First-principles data

r²SCAN predicts that NiZnGe (nickel zinc germanide) [#62] has a heat of formation of -0.19 eV/atom.
r²SCAN gives orthorhombic-I HfO2 [Pbca] a total magnetic moment per atom of 0.00 Bohr magnetons per atom.
r²SCAN predicts that SrNb2O6 (strontium niobium oxide) [#25] has a density of 4.89 g/cm³, a decomposition energy (negative if stable) of 66 meV/atom and an energy of cohesion of 6.59 eV/atom. As measured, SrNb2O6 (monoclinic, P21/c) has a density of 5.11 g/cm³ (298 K).
r²SCAN+rVV10 predicts that the Y-Pt-Sn compound YPt2Sn [#194] has a density of 12.46 g/cm³, a decomposition energy (negative if stable) of -39 meV/atom, an energy of cohesion of 6.10 eV/atom and a N(E_F) of 0.44 per eV per atom.